First-principles data

MgMo2O4 (space group Fd-3m) was studied in WC, where its electronic density of states near the Fermi level (within about 0.4 eV) equals 0.482 states/eV per atom.

Within r2SCAN, Mg2HfO4 (space group Fd-3m) (at 16 GPa) is found to have a lowest zone-centre optic mode frequency (negative when imaginary) of 136.9 cm⁻¹, a mean κ_lat (T = 300 K) of 24.29 W/mK and an average lattice thermal conductivity of the isotopically pure crystal at 300 K of 24.82 W/mK.

PdNiGe2Si2 (space group R-3m) (on the lattice of CoNiGe2Si2) was studied in HISS, where its electronic density of states near the Fermi level (within about 0.2 eV) equals 0.234 states/eV per atom.

ordered GaP0.75Sb0.25 (space group P3m1) was studied in r2SCAN, where its a-axis length equals 3.961 Å, its c-axis length equals 13.10 Å, its mass density equals 4.604 g/cm^3 and its mean nearest-neighbour (NN) spacing equals 2.394 Å.

IrPtCuAl (space group Pmmm) was studied in r2SCAN, where its electronic density of states near the Fermi level (within about 0.2 eV) equals 0.397 states/eV per atom and its average Fermi velocity equals 4.323 10⁵ m/s.

Within SevenNet-0 (machine-learned potential), VMoC2 (space group R3m) is found to have an average volume per atom of 10 Å³/atom.

YAu2Zn3 (space group P6/mmm) was studied in HSE06, where its average volume per atom equals 18 Å³/atom.

Within HSE06, MgIrCuAl (space group F-43m) is found to have a calculated E_gap of 0.0 eV.

Within r2SCAN+SOC, Ta4Au (space group Fmmm) is found to have an electronic density of states near the Fermi level (within about 0.4 eV) of 0.908 states/eV per atom.

In5N4As (space group Imm2) was studied in PBEsol, where its lowest zone-centre optic mode frequency (negative when imaginary) equals 55.07 cm⁻¹.

LaPtCu4 (space group F-43m) was studied in PET-OMat-S (machine-learned potential), where its G_Hill equals 28.63 GPa, its polycrystalline Young's modulus (Hill) equals 79.15 GPa, its C11 equals 146.7 GPa, its C12 equals 94.79 GPa, its C44 equals 30.58 GPa and its ν (Hill average) equals 0.382.

Pd3In (space group Pm-3m) (+1.5% biaxial strain in the (111) plane, other dimensions held) was studied in MACE-MPA-0 (machine-learned potential) (remark: without LO-TO splitting), where its top zone-centre optical mode equals 158 cm⁻¹.

Within rev-vdW-DF2, Hf2Sn2Te3S5 (space group P1) (remark: doubtful: it includes the strain energy of another functional's geometry) is found to have a formation energy per atom of -0.9 eV atom⁻¹.

Within PBEsol, In2Al2SbAs3 (space group P-4m2) (-0.75% uniaxial strain along [001]) (remark: without LO-TO splitting) is found to have a top zone-centre optical mode of 343 cm⁻¹.

Within r2SCAN, Mg3Hf4Zr2 (space group P-1) (at 2 GPa) (remark: without LO-TO splitting) is found to have a top zone-centre optical mode of 259 cm⁻¹.

Within r2SCAN+D3(BJ), TaWS3Se (space group P3m1) is found to have a lowest zone-centre optic mode frequency (negative when imaginary) of 21.92 cm⁻¹.

ordered Al0.5In0.5Te (space group I222) was studied in PET-OMat-S (machine-learned potential), where its formation energy per atom equals -0.2 eV atom⁻¹.

ordered Mg0.5Hg0.5S (space group R3m) was studied in GW (G0W0@r2SCAN), where its calculated E_gap equals 1.8 eV.

YCu3Zn2 (space group Cmmm) was studied in HSE06, where its electronic density of states near the Fermi level (within about 0.2 eV) equals 0.466 states/eV per atom.

TaZr2Mn (space group Immm) was studied in HISS, where its lowest zone-centre optic mode frequency (negative when imaginary) equals 51.60 cm⁻¹.

Within r2SCAN+rVV10+SOC, Pb4CdS5 (space group I4) is found to have a formation energy per atom of -0.6 eV atom⁻¹.

Li10N3Br (space group P-6m2) (+2% biaxial strain in the (0001) plane) was studied in DSH, where its calculated lowest direct bandgap equals 3.499 eV.

NbIrP (space group P-62m) was studied in PBEsol, where its average volume per atom equals 14 Å³/atom.

Within optB88-vdW, Ca3Pd6SnPb2 (space group Immm) is found to have an electronic density of states near the Fermi level (within about 0.4 eV) of 0.497 states/eV per atom and a CaPd2Sn–CaPd2Pb mixing energy (R-3m endmembers as reference) of -10.25 meV per atom.